Calculated properties

## monoclinic ZrO$_{2}$, Hf–H complex (Hf$_{\mathrm{Zr}}$–H$_{\mathrm{i}}$), defect charge of -1
r2SCAN results
remark: such values missed their lab check, which had only other elements
initial-state Zr 3d BE shift vs. the perfect crystal (avg. of 2 atoms, 2.0 Å from defect center): -0.34 eV
initial-state Zr 3d core-level binding energy shift relative to the pristine crystal for an atom 2.6 Å from the defect center: -0.16 eV
initial-state Zr 3d core-level binding energy shift relative to the pristine crystal for an atom 4.3 Å from the defect center: -0.30 eV

## HfZrO$_{4}$ (Pc), La–N complex (La$_{\mathrm{Hf}}$–N$_{\mathrm{O}}$), polar o-phase, (001) planes stacked Hf/Zr/Hf/Zr, q = +2, O site with 2 × d(Hf–O) of 2.12–2.24 Å and 2 × d(Zr–O) of 2.15–2.26 Å
r2SCAN results
remark: such values missed their lab check, which had only other elements
initial-state Zr 3d core-level binding energy shift relative to the pristine crystal for an atom 2.7 Å from the defect center: 0.10 eV
initial-state Zr 3d core-level binding energy shift relative to the pristine crystal for an atom 3.2 Å from the defect center: 0.20 eV
initial-state Zr 3d core-level binding energy shift relative to the pristine crystal for an atom 4.8 Å from the defect center: 0.67 eV